Formula	Space group	Case	Theory	Remark	Result
reaction TiCpCl3* + H* → TiCl3* + CpH* on Si-terminated C54-TiSi2(111)	-	-	harmonic transition-state theory on r2SCAN+rVV10//rev-vdW-DF2	the same calculation in rev-vdW-DF2 missed its lab check on barriers; the path may rise further; only an estimate, as no saddle converged	log10 of the forward rate constant in s⁻¹ (200 °C, per site at unit coverages) -10.3; log10 of the forward rate constant in s⁻¹ (300 °C, per site at unit coverages) -6.3; log10 of the forward rate constant in s⁻¹ (400 °C, per site at unit coverages) -3.5; log10 of the backward rate constant in s⁻¹ (300 °C, per site at unit coverages) -1.5
InGaZnO4 (amorphous, low density, 4.75 g/cm³)	-	O atom (bonded to 1 In, 1 Ga and 2 Zn at 1.82 to 2.40 Å), pristine structure from quench run 7	r2SCAN with semicore states	such values missed their lab check; a learned potential made the glass	quadrupole coupling C_Q of ¹⁷O 2.79 MHz
isolated slab with 6 metal-atom layers built from bulk ferroelectric Pca21 ZrO2 in the (100) orientation	-	polar axis c, 1×2 cell, bare, doped with 2 N for O and 1 O vacancy per 51 Å² cell, dopants in the outermost cation layer	r2SCAN on r2SCAN+rVV10 geometries	the same calculation in r2SCAN+rVV10 missed its lab check; the doped film is only metastable; the doped film is only metastable with the dopants in the middle	segregation energy from the film's middle (negative if favorable) -0.322 eV per N
amorphous In-Ga-Zn oxide (In:Ga:Zn = 4:1:1)	-	O atom (neighbours In at 2.09 Å (which has 5 O), In at 2.18 Å (5 O), In at 2.27 Å (5 O), In at 2.41 Å (5 O); 2.61 Å from the defect) at an O vacancy (charge 0; the missing O was bonded to 2 In and 1 Ga; nearest metals In at 1.6 Å, In at 1.8 Å, Ga at 2.8 Å, In at 3.2 Å and In at 3.9 Å)	LAK with a full core hole on r2SCAN geometries	such values missed their lab check; a learned potential made the glass; includes a lasting rearrangement of the glass	shift of the onset of the O K-edge absorption (relative to the same atom without the defect) -0.17 eV; shift of the centroid of the O K-edge absorption (relative to the same atom without the defect) -0.29 eV
the reaction CH3CCH* → CH3CC* + H* on Al-terminated Al3Ti(110)	-	-	harmonic transition-state theory on RPBE//rev-vdW-DF2	-	log10 of the forward rate constant in s⁻¹ (200 °C) 7.3; log10 of the forward rate constant in s⁻¹ (300 °C) 8.5; log10 of the forward rate constant in s⁻¹ (400 °C) 9.3; log10 of the backward rate constant in s⁻¹ (300 °C, per site at unit coverages) 12.8; log10 of the reaction probability per collision from the gas (300 °C) -0.3
breaking of the silicon-silicon bond in SiH2(OH)-SiH2OH (a molecular model of silicon) by the OH⁻ ion in water	-	associative pathway, 3 additional explicit waters, etchant concentration 1 mol/L	r2SCAN-D4/SMD//B3LYP-D4	this method missed its lab check; the change with temperature is unreliable	log10 of the Eyring rate per bond in s⁻¹ (80 °C, 1 mol/L of etchant) 3.9
amorphous In-Ga-Zn oxide (In:Ga:Zn = 1:4:1)	-	O atom (bonded to 1 In and 3 Ga; to 1 In and 2 Ga without the defect; 2.91 Å from the defect) at an O vacancy holding two H (charge 0; as two H on metals; the missing O was bonded to 3 Ga; nearest metals Ga at 1.8 Å, Ga at 2.0 Å, Ga at 2.4 Å, Ga at 2.8 Å and Zn at 3.2 Å)	HSE06 on r2SCAN geometries	such values missed their lab check; a learned potential made the glass	quadrupole coupling C_Q of ¹⁷O 5.17 MHz
splitting of surface-bound PH into adsorbed hydrogen and phosphorus atoms on Co/Si-terminated CoSi(100)	-	-	harmonic transition-state theory on optB88-vdW//rev-vdW-DF2	the same calculation in rev-vdW-DF2 missed its lab check on barriers	log10 of the forward rate constant in s⁻¹ (200 °C) 13.0; log10 of the forward rate constant in s⁻¹ (300 °C) 13.1; log10 of the forward rate constant in s⁻¹ (400 °C) 13.1; log10 of the backward rate constant in s⁻¹ (300 °C, per site at unit coverages) 12.4
diamond cubic Si	Fd-3m	Zn on Si's site next to interstitial Fe, charge -1, spin 3/2, about C3v symmetry, nucleus: Fe with 1 Zn at 2.46 Å and 9 Si at 2.46 to 2.81 Å, part of the defect and with the most spin	DD-PBE0 on HSE06 geometries	-	net spin on the atom (in its Voronoi cell) 2.571 electrons
clean Rh(111)	-	reaction NMe2* + H* → HNMe2 (ligand's removal by adsorbed hydrogen; following HNMe2 → NMe2* + H*), 0.99 nm² supercell	rev-vdW-DF2//r2SCAN+rVV10	not checked against measurements; a higher saddle may lie on the way; its electronic state is in doubt; r2SCAN+rVV10's magnetism here may be an artefact	activation barrier 1.10 eV; reverse barrier (from the adsorbed products) 1.22 eV; overall barrier (largest rise from any state to a later one, desorption included) 1.39 eV
dissociation of adsorbed CH2CHC into adsorbed CHCHC and adsorbed H on the Ru/Si-terminated (110) surface of CsCl-type RuSi	-	-	r2SCAN+rVV10//rev-vdW-DF2	the same calculation in rev-vdW-DF2 missed its lab check	activation barrier from the adsorbed reactant 1.48 eV
threefold-coordinated Si atom with one dangling bond and three Si neighbours, near the interface between Al2O3 and Si(001)	-	0.9 Å into the Si from interface 1, the upper (001) face of Si against Al2O3, Fermi level at the VBM of Si, against H2 molecules	HISS	one site in one model; not checked against measurements	formation energy from the H-passivated site (charge +1) 0.80 eV; formation energy from the H-passivated site (charge 0) 0.98 eV; formation energy from the H-passivated site (charge -1) 1.85 eV
OH-covered Cu2O(100) (5.6 bridging OH per nm²), a model for native Cu oxide	-	reaction O-H* + HfCl4 → O-HfCl3* + HCl at a full inhibitor layer of ethanol (bound by EtOH + OH* → C2H5O* + H2O; 5.6 per nm²), less one molecule per cell,, surface cell area 1.43 nm²	r2SCAN+rVV10	not checked against measurements	transition-state energy (relative to the separated reactants) -0.15 eV; activation barrier (from the adsorbed state) 0.87 eV; shift of the transition-state energy by the inhibitor (inhibited less uninhibited surface, each at its best site) 0.78 eV; reaction energy (from the separated reactants to the adsorbed products) -0.43 eV; reaction energy (from the separated reactants to the separated products) -0.21 eV
Si-terminated C11b WSi2(001) with a flat, clean surface	-	cut with its top layer 1.32 Å above the next (Si) layer, primitive surface cell	r²SCAN	-	relaxation of the top interlayer spacing (negative if it contracts) -3.3 %
monoclinic hafnium(IV) oxide	P2_1/c	P substituting for O, charge 0, spin 1/2, on the O site with 3 Hf at a mean 2.08 Å, about C1 symmetry, nucleus: Hf with 6 O at 2.03 to 2.24 Å and 1 P at 2.75 Å, 2.75 Å from the atom with the most spin	HSE	this charge is never the stable one	net spin on the atom (in its Voronoi cell) 0.036 electrons; net s spin on the atom (in its PAW sphere) 0.001 electrons; net p spin on the atom (in its PAW sphere) 0.001 electrons; net d spin on the atom (in its PAW sphere) 0.022 electrons
CHCHCCHCH adsorbed on the Al-terminated θ-CuAl2(001) surface	-	-	rev-vdW-DF2	-	shortest bond from adsorbate C to surface Al 1.96 Å; C-H bond length within the adsorbate 1.10 Å; longest C-C bond length within the adsorbate 1.44 Å